With PET-MAD-S 1.6 (machine-learned potential), we obtain for Cd3Hg2SeS4 (space group Imm2) an atomic volume of 26.3 Å³ per atom.

Calculations on Mn_Si (site 1 of 2) in Pd2Si (space group P-62m) (doped with 16.7% manganese) with optB88-vdW yield a density of electronic states g(E) within roughly 0.4 eV on either side of the Fermi level of 0.342 states/eV per atom, a spin polarization near EF of 6.57 %, a total spin moment per cell of 4.674 μB and a highest spin magnetic moment among all atomic sites of 4.116 μB.

Calculations on Ga4N3P (space group R3m) with r2SCAN meta-GGA yield a density of electronic states g(E) within roughly 0.2 eV on either side of the Fermi level of 0.049 states/eV per atom.

With GGA-PBEsol, we obtain for a film, in (10-11) orientation, of Fe3Ga2 (ca. 8 Å thick, outermost iron exchanged for ruthenium) a density of electronic states g(E) within roughly 0.2 eV on either side of the Fermi level of 0.915 states/eV per atom, a spin polarization near EF of -26.33 % and a highest spin magnetic moment among all atomic sites of 1.966 μB.

Calculations on v_Si (q = 0) in BaSi (space group Pnma) (supercell of 32 atoms) with r2SCAN meta-GGA yield a density of electronic states g(E) within roughly 0.4 eV on either side of the Fermi level of 0.395 states/eV per atom.

Calculations on Mo2AsP (space group Pmc2_1) with MACE-MPA-0 (machine-learned potential) yield an isotropic aggregate VS of 3.751 km/s and a θD from the mean sound velocity of 500.0 K.

With PET-OMAD-S (machine-learned potential), we obtain for CdHg5Te6 (space group P31m) a formation energy from the elements of -0.17 eV/atom.

With HSE06 hybrid DFT, we obtain for the (001) surface of Ti5Se4 (space group I4/m) (6.9 Å film) (remark: doubtful: it includes the strain energy of another functional's geometry) a surface energy of 1.35 J m⁻².

With r2SCAN meta-GGA, we obtain for P_O (6-fold site) in Na4NpO5 (space group I4/m) (substituted fraction x = 1/20) a total spin moment per cell of 5.001 μB and a highest spin magnetic moment among all atomic sites of 1.262 μB.

With HSE06 hybrid DFT, we obtain for the (11-20) surface of SrGaSi (space group P-6m2) (4.2 Å film) (remark: doubtful) a density of electronic states g(E) within roughly 0.2 eV on either side of the Fermi level of 0.814 states/eV per atom.

With MS1, we obtain for a (110)-oriented surface of MgCN2 (space group I-42d) (film thickness 12.6 Å) (remark: doubtful: it includes the strain energy of another functional's geometry) a surface energy of 0.41 J m⁻².

With HSE06 hybrid DFT, we obtain for a (11-20)-oriented surface of AuCuSn2 (space group R-3) (film thickness 7.3 Å) a theoretical band-gap energy of 0.00 eV.

Calculations on a neutral S vacancy (next to 2 Hf and 1 Sn) in SnHf2MoS8 (space group C2/m) (24-atom cell, from the pure elements) with r2SCAN+SOC (remark: doubtful: it includes the strain energy of another functional's geometry) yield a formation enthalpy of 2.14 eV.

With HSE06 hybrid DFT, we obtain for Ni_Fe in RbFeS2 (space group Immm) (substituted fraction x = 1/8) a theoretical maximum bandgap in the neighbourhood of the Fermi energy of 1.632 eV, a theoretical ε(lowest unoccupied) − ε(highest occupied) of 1.632 eV, a total spin moment per cell of 2 μB and a highest spin magnetic moment among all atomic sites of 3.636 μB.

With CHGNet 0.3.0 (machine-learned potential), we obtain for a (010)-oriented surface of NaTmS2O8 (space group P2_1/m) (film thickness 3.4 Å) a surface energy of 0.36 J m⁻².

Calculations on Ba2IrZnO6 (space group Fm-3m) with HSE06 hybrid DFT (remark: not the ground state) yield a theoretical maximum bandgap in the neighbourhood of the Fermi energy of 1.521 eV, a theoretical ε(lowest unoccupied) − ε(highest occupied) of 1.521 eV and a highest spin magnetic moment among all atomic sites of 1.409 μB.